Simulation summary

a learned potential, in random cells that it relaxed and DFT didn't run on LaSc4Pd5 [P4/mmm], pair: La Sc finished: ordering energy by a learned potential, in cells that it relaxed and DFT didn't = 33 meV per atom
DFT-HSE06 run on Li2CaSiO4 [I-42m] finished: highest vibration at Γ, without the longitudinal shift, in HSE06 = 895 cm⁻¹, strength of the strongest infrared line in HSE06 = 1509 km/mol per formula unit, strength per volume of all the infrared lines in HSE06 = 58.65 km/mol per Å³, share of the strongest infrared line in the strength of all, in HSE06 = 31 %, frequency of the strongest infrared line in HSE06 = 895 cm⁻¹
DFT-HSE06 run on KCuTe₂ [P2₁/c, #14], temperature: 300 finished: lattice thermal conductivity along c at 300 K by the Boltzmann equation in HSE06 = 0.37 W/(m K), rise in the lattice thermal conductivity in HSE06 at 300 K with one isotope of each element = 0.32 %
DFT-r2SCAN run on ordered Mg₀.₄Cd₀.₂Zn₀.₄Se [C2, #5] finished: density = 4.51 g/cm³, energy above competing phases = 12 meV/atom, cohesive energy = 3.08 eV/atom
DFT-HSE06 run on Cd₃SbI₂Cl [Pm, #6] finished: calculated band gap = 1.53 eV
r2SCAN+rVV10 run on Ag₂SnTe₂S [Cmc2₁, #36] finished: mean electron mass = 0.08 m_e
DFT-r2SCAN run on ZrNbRh6 [Fm-3m] finished: density = 11.25 g/cm³, energy above competing phases = -1 meV/atom, cohesive energy = 6.26 eV/atom, states at Fermi level = 0.59 per eV per atom
DFT-r2SCAN run on MgIrIn2 [Cmcm], (010) surface finished: surface energy = 0.78 J/m2
HSE06 with independent particles, at long wavelengths run on Sr₂TmNbO₆ [Imm2, #44] finished: long-wave birefringence by independent particles on HSE06's bands = 0.004, long-wave refractive index by independent particles on HSE06's bands = 1.96
DFT-r2SCAN run on Cu₂HfGa(112̄0) slab [P6₃/mmc, #194] finished: work function = 4.73 eV
r2SCAN+rVV10 run on Rb₂TiTeO₆ [R3, #146] finished: shear modulus = 36 GPa, Young's modulus = 93 GPa
AMSET without the carriers' screening of phonons (r2SCAN's bands fitted to HSE06's, with spin-orbit coupling) run on BaMg2P2 [P-3m1] finished: share of polar phonons in the pure crystal's scattering of electrons at 900 K = 95 %, ratio of the best axis's peak power factor with electrons at 900 K by AMSET to the worst axis's at that doping = 25.8, peak power factor with electrons at 900 K by AMSET along the best axis = 28.9 μW/(cm K²), conductivity with 10¹⁹ electrons per cm³ at 900 K by AMSET = 20 S/cm, mobility with 10¹⁹ electrons per cm³ at 900 K by AMSET = 13 cm²/(V s)